Calculated properties

* elementary step NH₃* + Cl* → NH₂* + HCl* on Ir(111): harmonic transition-state theory on rev-vdW-DF2 (remark: this method missed its lab check on barriers) log10 of the forward rate constant in site⁻¹ s⁻¹ at 200 °C and unit coverages -5.9, log10 of the forward rate constant in site⁻¹ s⁻¹ at 300 °C and unit coverages -2.7, log10 of the forward rate constant in site⁻¹ s⁻¹ at 400 °C and unit coverages -0.5, log10 of the reverse reaction rate per site in s⁻¹ at unit coverages and 300 °C 8.5
* hydroxylated α-cristobalite SiO₂(101) with 4.9 single silanols per nm², reaction O-H* + Zr(NEtMe)4 → O-Zr(NEtMe)3* + HNEtMe (first ligand exchange), 1.63 nm² cell: r2SCAN+rVV10 (remark: this method missed its lab check on barriers; no saddle was found) activation barrier from the start of the path 0.00 eV
* initially bare bixbyite In2O3(111), after replacing 5.1 O per nm² by S, reaction O(surface) + H2S(g) → S(surface) + H2O(g), 1.78 nm² cell: RPA@PBEsol//r2SCAN+rVV10 (remark: not checked against measurements) integral reaction energy at this coverage, averaged from zero coverage -1.00 eV
* Ta (Im-3m, #229), Ag in solid solution: PBEsol on r2SCAN geometries (remark: the same calculation in r2SCAN missed its lab check on differences between solutes) activation energy for vacancy-mediated diffusion at equilibrium, referenced to the most stable site 4.00 eV